Calculated properties

Chevrel-phase Mo3Te4 / r2SCAN / ratio of the second-greatest to the greatest of the three principal plasma energies: 1 / share of sunlight that a flat surface absorbs: 60 % / transmittance of daylight through a film 200 nm thick: 0.00 % / plasmonic quality −ε1/ε2 at 555 nm: 0.00 / reflectance at 555 nm: 38 % / contrast of the reflectance between polarisations at 555 nm: 4 points
Nb7Mo5 (Cmmm) / r2SCAN / ratio of the second-greatest to the greatest of the three principal plasma energies: 0.96 / share of sunlight that a flat surface absorbs: 32 % / transmittance of daylight through a film 10 nm thick: 15 % / plasmonic quality −ε1/ε2 at 633 nm: 0.12 / reflectance at 633 nm: 60 % / contrast of the reflectance between polarisations at 633 nm: 1 points
PrNdSb (No. 139) / r2SCAN / ratio of the second-greatest to the greatest of the three principal plasma energies: 1 / share of sunlight that a flat surface absorbs: 52 % / transmittance of daylight through a film 10 nm thick: 33 % / plasmonic quality −ε1/ε2 at 633 nm: 0.00 / reflectance at 633 nm: 41 % / contrast of the reflectance between polarisations at 633 nm: 5 points
SrLaCuSi3 (No. 65) / r2SCAN / ratio of the second-greatest to the greatest of the three principal plasma energies: 0.92 / share of sunlight that a flat surface absorbs: 55 % / transmittance of daylight through a film 10 nm thick: 28 % / plasmonic quality −ε1/ε2 at 633 nm: 0.00 / reflectance at 633 nm: 41 % / contrast of the reflectance between polarisations at 633 nm: 21 points
ScSi2 (No. 65) / r2SCAN / ratio of the second-greatest to the greatest of the three principal plasma energies: 0.92 / share of sunlight that a flat surface absorbs: 38 % / transmittance of daylight through a film 10 nm thick: 19 % / plasmonic quality −ε1/ε2 at 633 nm: 0.19 / reflectance at 633 nm: 61 % / contrast of the reflectance between polarisations at 633 nm: 13 points
InNbS2 (No. 187) / r2SCAN / ratio of the second-greatest to the greatest of the three principal plasma energies: 1 / share of sunlight that a flat surface absorbs: 56 % / transmittance of daylight through a film 200 nm thick: 0.00 % / plasmonic quality −ε1/ε2 at 555 nm: 0.00 / reflectance at 555 nm: 41 % / contrast of the reflectance between polarisations at 555 nm: 14 points
MgCu2 (P63/mmc) / r2SCAN / ratio of the second-greatest to the greatest of the three principal plasma energies: 1 / share of sunlight that a flat surface absorbs: 17 % / transmittance of daylight through a film 10 nm thick: 36 % / plasmonic quality −ε1/ε2 at 633 nm: 1.86 / reflectance at 633 nm: 80 % / contrast of the reflectance between polarisations at 633 nm: 6 points
LiPtGe (Pnma) / r2SCAN / ratio of the second-greatest to the greatest of the three principal plasma energies: 0.74 / share of sunlight that a flat surface absorbs: 41 % / transmittance of daylight through a film 10 nm thick: 25 % / plasmonic quality −ε1/ε2 at 633 nm: 0.12 / reflectance at 633 nm: 58 % / contrast of the reflectance between polarisations at 633 nm: 9 points